Calculated properties

With r²SCAN+rVV10, we obtain for the reaction AlH3(NMe3) → AlH3* + NMe3* (AlH3(NMe3) = trihydrido(trimethylamine)aluminium) at a full inhibitor layer of butanethiol (bound by BuSH → C4H9S* + ½ H2; 6.1 per nm²) on bare Cu(111) (1.48 nm² cell) (remark: an unconfirmed saddle; includes a rearrangement of the surface; other bonds change too; the inhibitors move aside, over an unknown barrier) an Al–N distance of the forming or breaking bond in the activated complex of 2.52 Å, an Al–Cu distance of the forming or breaking bond in the activated complex of 3.54 Å and a N–Cu distance of the forming or breaking bond in the activated complex of 5.00 Å.
With r²SCAN+rVV10, we obtain for the reaction [C6H6N]* + Al(iBu)3 → iBu* + [C6H6N]Al(iBu)2* (Al(iBu)3 = triisobutylaluminium) at a full inhibitor layer of aniline (bound by aniline → C6H6N* + ½ H2; 1.9 per nm²) on clean (0001) surface of ruthenium (simulation cell cross-section 1.57 nm²) (remark: an unconfirmed saddle) an Al–N distance of the forming or breaking bond in the activated complex of 1.93 Å, an Al–C distance of the forming or breaking bond in the activated complex of 2.32 Å and a C–Ru distance of the forming or breaking bond in the activated complex of 2.31 Å.